Lu-doped wurtzite GaN with Lu on 33.3% of cation sites, (0001) film at -1% biaxial strain, one quasi-random Ga32Lu16N48 cell, lowest unconstrained path found for polarization reversal in 48 formula units
functional: HSE06 on r²SCAN+rVV10 geometries
remark: not checked against measurements
ferroelectric switching energy barrier: 69.9 meV per formula unit

perovskite-type BaZrO3 incorporating 1 Al on the Zr sublattice and 1 H in the interstices per 8 formula units, lowest arrangement found, stress-free, space group Pm, pseudocubic axes a ≤ b ≤ c, single domain at 0 K and fixed strain
functional: r²SCAN+rVV10 with PBEsol's Born charges and ε∞
remark: this method missed its lab check; functionals disagree on whether it's polar; its symmetry isn't settled
smallest principal static dielectric constant εs,min: 39.9
intermediate principal static relative permittivity: 43.2
max. principal static k-value: 43.7

zinc-blende GaP (space group F-43m), Ga on P's site, charge -1, spin 1/2, about Cs symmetry, nucleus: Ga with 4 Ga at 2.35 to 2.52 Å, part of the defect and with the most spin
functional: PBEsol on HSE06 geometries
net spin within the atom's Voronoi cell: 0.223 electrons

α-cristobalite SiO2(101) with 4.9 single silanols per nm², reaction Ta-O-H* + SiH(NMe2)3 → Ta-O-SiH(NMe2)2* + HNMe2 (next cycle's ligand exchange; following O-H* + TaCl5 → O-TaCl4* + HCl and then O-TaCl4* + H2O → O-TaCl3(OH)* + HCl and then O-TaCl3(OH)* + H2O → O-TaCl2(OH)2* + HCl and then O-TaCl2(OH)2* + H2O → O-TaCl(OH)3* + HCl and then O-TaCl(OH)3* + H2O → O-Ta(OH)4* + HCl; the grafted Ta is bonded to one O and one OH of the surface), 1.63 nm² cell
functional: HSE06-D3(BJ)//r²SCAN+rVV10
remark: not checked against measurements
adsorption energy E_ads of the reactant (negative = exothermic): -1.32 eV
overall reaction energy ΔE (isolated reactants → isolated products): -1.08 eV
ΔE_rxn (separated reactants → separated products, best site found): -1.26 eV
net energy change for adsorption plus surface reaction, starting from separated reactants and excluding product desorption: -1.48 eV
volatile by-product desorption energy: 0.41 eV

diamond cubic Si (space group Fd-3m), In on Si's site next to interstitial Fe, in its lowest form at each charge
functional: hybrid DFT (HSE06)
formation enthalpy change ΔHf of the defect (q = +1, EF = E_VBM) at -1.5% hydrostatic volumetric strain: 171 meV
formation enthalpy change ΔHf of the defect (q = +1, EF = E_VBM) at +1.5% hydrostatic volumetric strain: -166 meV
ΔEf at -2% biaxial strain in the (001) plane, lowest-energy defect orientation, q = +1, EF = E_VBM: 317 meV
ΔEf at +2% biaxial strain in the (001) plane, lowest-energy defect orientation, q = +1, EF = E_VBM: -145 meV
formation energy at -1% strain under [110] uniaxial stress relative to the unstrained crystal, charge state +1, energetically most favourable orientation, Fermi level at the valence band maximum: 100 meV
formation energy at +1% strain under [110] uniaxial stress relative to the unstrained crystal, charge state +1, energetically most favourable orientation, Fermi level at the valence band maximum: -40 meV

single Pt adatom on 3% biaxially tensile-strained Ru(0001)
functional: RPBE
remark: the same calculation in r2SCAN+rVV10 missed its lab check on metal adatoms
E_ads (vs. isolated atom, negative = bound): -4.845 eV

hydroxylated monoclinic HfO2(-111), with 2.3 terminal OH and 2.3 bridging OH per nm², reaction O-SiH2(NEt2)* + H2O → O-SiH2(OH)* + HNEt2 (co-reactant's ligand exchange; following O-H* + SiH2(NEt2)2 → O-SiH2(NEt2)* + HNEt2; the grafted Si is bonded to one O of the surface), 1.31 nm² cell
functional: RPBE//r²SCAN+rVV10
remark: not checked against measurements
E_ads before reaction (negative = bound): -0.46 eV
reaction energy ΔE, separated reactants → separated products: -1.28 eV
reaction energy ΔE, separated reactants → separated products, at the most favorable site found: -1.23 eV

corundum (alumina), Mn_Al, charge +1, spin 3/2, about C3 symmetry, nucleus: Al with 6 O at 1.84 to 2.02 Å, 3.57 Å from the atom with the most spin, mean of 3 alike
functional: r²SCAN on HSE06 geometries
remark: the isotropic part lacks core polarization
a_iso(²⁷Al): 1.68 MHz
²⁷Al anisotropic hyperfine constant b (A∥ = a + 2b): 0.58 MHz

ZrSSe (Se-Zr-S from the bottom) on SnSe2 bilayer with both layers on AbC sites, sites lettered from the bottom, anions in capitals, strained to a common lattice
functional: DFT (LDA)
remark: not checked against measurements
valence band maximum with respect to the top-surface vacuum level: -5.872 eV
CB edge position vs. top vacuum level: -5.428 eV

substitutional N on an O site near the amorphous Al2O3/amorphous InGaZnO4 interface, 6.6 Å into the amorphous InGaZnO4 from interface 2, at a site bonded to 2 Ga + 1 In + 1 Zn
functional: TASK
remark: one site in one model; includes a wider rearrangement of the stack; not converged with the cell's size; its depth differs with its charge; the same calculation in HSE06 missed its lab check
effective correlation energy U_eff at charge state 0: 0.14 eV

the reaction Si3H8* + F* → SiH3SiH2SiH2* + HF* on Si/Ti-terminated Ti5Si3(0001)
functional: rev-vdW-DF2
remark: this method missed its lab check; the program warned about an electronic state; a much lower path may exist; only an estimate, as no saddle converged
ETS − EIS, with the reactants adsorbed separately as the initial state: 2.34 eV

LiF(100), ligand transfer F* + Ga(NMe2)3 → NMe2* + GaF(NMe2)2, which hands NMe2 to a top Li atom (originally bonded to 5 F), 1.18 nm² cell
functional: rev-vdW-DF2//r²SCAN+rVV10
remark: r2SCAN+rVV10 missed its lab check on barriers; a lower path may exist; no saddle was found; the product has a lower form
intrinsic barrier from the adsorbed state: 3.76 eV

bulk MnCl2 (space group R-3m), etch reaction MnCl2(s) + 2 THF(g) → MnCl2(THF)2(g)
functional: RPBE//r²SCAN+rVV10
remark: only r2SCAN+rVV10 has a lab check's verdict
net reaction energy per atom removed: -0.03 eV

β-Si3N4(0001) with 6.0 NH2 and 6.0 NH per nm², reaction N-H* + SiH3Me → N-SiH2Me* + H2 (first ligand exchange), 1.50 nm² cell
functional: r²SCAN+rVV10
remark: not checked against measurements
adsorption energy E_ads of the reactant (negative = exothermic): -0.30 eV
overall reaction energy ΔE (isolated reactants → isolated products): -0.68 eV
net energy change for adsorption plus surface reaction, starting from separated reactants and excluding product desorption: -0.70 eV
volatile by-product desorption energy: 0.02 eV

Pca2₁ ZrO2 with 6.25% Er on cation sites, compensated by vacancies on 1.56% of O sites, (111) film at 0% biaxial strain, one quasi-random Zr30Er2O63 cell, uniform polarization reversal with oxygen crossing the cation planes, through Pbcm
functional: r²SCAN+rVV10
mean anion displacement relative to the cations: 0.718 Å
effective anion charge averaged over the switching path: -2.01 e

Ta–N bond cleavage in TaO(OH)2-NHTaO(OH)2 (a cluster model of an oxidized tantalum nitride surface) by H3PO4 in aqueous solution, 3 further explicit waters, etchant at 1 mol/L, a path on which the metal first binds the new group
functional: ωB97M-V/SMD//B3LYP-D4
remark: this method missed its lab check; another path, with a much lower barrier, may be taken instead; rough, as its top isn't a saddle; the metal has fewer neighbors than in many solids, so may react far more easily than its film; the metal may hold too few waters; ωB97M-V's barriers on metals are below measured ones; forms with a further bridge, which can be much lower, were left out
maximum Gibbs energy rise from the reactants or any minimum to a later transition state at 25 °C: 42.9 kJ/mol
common logarithm of the transition-state theory (TST) rate per bond per second in 1 molar etchant at 25 °C: 5.3